With RPBE-D3//r2SCAN+rVV10, we obtain for EtSH adsorbed on β-Si3N4(0001) with 6.0 F and 6.0 NH per nm² (coverage 0.67 per nm², intact) (remark: not checked against measurements) a binding energy to the surface (negative if bound) of -0.43 eV.
Calculations on a Zn atom (bonded to 4 O; 3.80 Å from the defect) at an O vacancy holding one H (charge -1; as H on metal; the missing O was bonded to 1 In, 1 Ga and 2 Zn; nearest metals Zn at 1.6 Å, In at 1.6 Å, Zn at 2.1 Å, Zn at 2.4 Å and Ga at 2.9 Å) in amorphous In-Ga-Zn-O (In:Ga:Zn = 1:1:4) with HSE06 on r2SCAN geometries (remark: such values missed their lab check; a learned potential made the glass; it may ionize in a larger cell; metals trap two of the electrons, and in HSE06 such forms are almost never as stable as charge +1) yield a QCC C_Q for Zn-67 of 19.6 MHz.
With DFT (r2SCAN), we obtain for a Ga atom (with a share of the trapped electrons; neighbours O at 1.90, 1.90 and 1.96 Å; H at 1.86 Å; nearest metal Ga at 2.43 Å; 1.58 Å from the defect) at an O vacancy holding one H (charge -1; as H on metal; the missing O was bonded to 3 Ga; nearest metals Ga at 1.6 Å, Ga at 1.8 Å, Ga at 2.1 Å, Ga at 3.4 Å and Ga at 3.4 Å) in amorphous Ga-Zn-O with Ga:Zn = 5:1 (remark: a learned potential made the glass; metals trap two of the electrons, and in HSE06 such forms are almost never as stable as charge +1) a number of s electrons gained within the atom's sphere on introducing the defect of 0.08.
With rev-vdW-DF2//r2SCAN+rVV10, we obtain for the reaction C6H6N* + H2 → aniline + H* at a full inhibitor layer of aniline (bound by aniline + OH* → C6H6N* + H2O; 4.5 per nm²) on non-crystalline Al₂O₃ with 7.2 surface OH groups per square nanometer (slab cell with a surface area of 1.11 nm²) (remark: r2SCAN+rVV10 missed its lab check on layers' densities and losses; one patch of a glass that a learned potential made; the slab has a lower form) a reaction barrier from the adsorbed state of 1.69 eV, a TS energy relative to separated reactants of 1.63 eV, an E(adsorbed products) − E(separated reactants) of 1.00 eV, an overall reaction energy, separated reactants to separated products of 1.40 eV and an E_des of the gaseous product of 0.41 eV.
With PBEsol on r2SCAN+rVV10 geometries, we obtain for P in place of N at the 180° domain wall on (10-10) in wurtzite GaN (the zigzag inversion boundary IDB*, charge 0, one defect per 99 Å² of wall) (remark: not checked against measurements) a defect–domain-wall binding energy (positive = attractive) of 0.015 eV and an abs(E_domain 1 − E_domain 2) of the defect of 0.000 eV.
Calculations on SiH₃O⁻ formation from TiCl₃(OSiH₃) by gas-phase DEA with loss of neutral TiCl₃ with CCSD(T)//ωB97X-D3(BJ) (remark: not checked against measurements; some of this molecule's thresholds have a large triples correction) yield a 0 K thermochemical limit for the reaction of 1.71 eV.
With rev-vdW-DF2, we obtain for P in place of one Al atom in the top plane of the Al/Ni-terminated NiAl(110) surface (remark: this method missed its lab check on pure metals) a reaction energy of P-for-Al substitution by PH₃ gas, with 3/2 H₂(g) and solid Al as by-products of -0.11 eV and an energy of the impurity at this site relative to the same kind of site 4.2 Å deep (negative means more stable here) of -0.96 eV.
With PBE0-D3(BJ)//ωB97X-D3(BJ), we obtain for the gas-phase ion-pair formation e⁻ + InH2(SiMe3) → InH2⁻ + SiMe3⁺ + e⁻ (remark: not checked against measurements) a 0 K thermochemical limit for the reaction of 7.50 eV.
Calculations on an In atom (bonded to 5 O; to 6 O without the defect; 2.33 Å from the defect) at an O vacancy (charge 0; the missing O was bonded to 3 In and 1 Ga; nearest metals In at 2.0 Å, In at 2.1 Å, In at 2.3 Å, Ga at 2.6 Å and In at 3.5 Å) in amorphous In-Ga-Zn-O (In:Ga:Zn = 5:1:3) with HSE06 on r2SCAN geometries (remark: such values missed their lab check, which had only other elements; a learned potential made the glass; it may ionize in a larger cell) yield a nuclear quadrupole interaction constant C_Q(¹¹⁵In) of -181 MHz.
With scalar-relativistic r2SCAN, we obtain for a pair of neutral F and Hg atoms in vacuum (spin-polarized (unrestricted), lowest state found) a ⟨S**2⟩ at r = 1.2 Å of 0.75, a ⟨S**2⟩ at r = 1.3 Å of 0.75, a ⟨S**2⟩ at r = 1.4 Å of 0.75, a ⟨S**2⟩ at r = 1.5 Å of 0.75, a ⟨S**2⟩ at r = 1.6 Å of 0.75 and a ⟨S**2⟩ at r = 1.8 Å of 0.76.
Calculations on the reaction C6H11O* + H2 → C6H12O + H* at a full inhibitor layer of 3-hexyne (bound by hexyne + H* → C6H11*; 2.7 per nm²) on non-crystalline TiO₂ with 4.1 surface OH groups per square nanometer (1.46 nm² supercell, gas pressure 10 Pa) with transition-state theory on rev-vdW-DF2//r2SCAN+rVV10 (remark: r2SCAN+rVV10 missed its lab check on layers' densities and losses; one patch of a glass that a learned potential made; the loss may only thin the layer) yield a log10 of the net rate per site in s⁻¹ at 150 °C, ignoring competing reactions of -17.5, a log10 of the net rate per site in s⁻¹ at 250 °C, ignoring competing reactions of -13.0, a log10 of the net rate per site in s⁻¹ at 350 °C, ignoring competing reactions of -10.3 and a log10 of the net rate per site in s⁻¹ at 450 °C, ignoring competing reactions of -8.5.
Calculations on an O atom (bonded to 1 In and 2 Ga; 2.37 Å from the defect) at an O vacancy holding two H (charge +2; as one H on metal and a hydroxyl; the missing O was bonded to 2 In and 1 Ga; nearest metals Ga at 1.8 Å, In at 2.1 Å, In at 3.0 Å, Ga at 3.7 Å and Ga at 3.7 Å) in a-InGaZnO₄ with DFT (r2SCAN) (remark: such values missed their lab check; a learned potential made the glass) yield a ¹⁷O C_Q of 5.71 MHz and an asymmetry ηQ of the quadrupole coupling tensor of 0.14.